CuAu-ordered copper indium sulfide (space group P-4m2) by PET-OMat-S (machine-learned potential) -> lowest optical phonon at the zone centre (negative if imaginary) 64.25 cm⁻¹
cubic SrVO3 (space group Pm-3m) by DFT (LDA) (remark: doubtful: the k-mesh, or the interpolation on it, may be too coarse) -> spin polarisation near the Fermi level 10.37 %, largest spin moment on one atom 0.280 μB
cubic Al4 Pt1 Rh3 (space group Im-3m) by DFT (LDA) -> calculated band gap 0.00 eV
tetragonal Co5 Mn4 (space group I4/mmm) by DFT (PBEsol) -> elastic constant C13 109.1 GPa, elastic constant C33 206.2 GPa, elastic constant C44 139.0 GPa, largest spin moment on one atom 2.301 μB, Poisson's ratio (Hill average) 0.232, longitudinal speed of sound in a polycrystal 5.608 km/s
triclinic C5H8BrIN2OSe (space group P-1) by HSE06+D3(BJ) -> calculated band gap 3.41 eV
monoclinic Cu2 Te3 Ti1 (space group P21/m) by rVV10 -> shear modulus (Hill average) 14.90 GPa, Young's modulus (Hill average) 38.28 GPa, Poisson's ratio (Hill average) 0.285
tetragonal N5 Ti4 Zr1 (space group I4/mmm) by rev-vdW-DF2 -> density of states within about 0.2 eV of the Fermi level 0.424 states/eV per atom
Lu2ScAlO6 (space group C2/m) by DFT (r2SCAN) (remark: without LO-TO splitting) -> highest zone-center phonon 738 cm⁻¹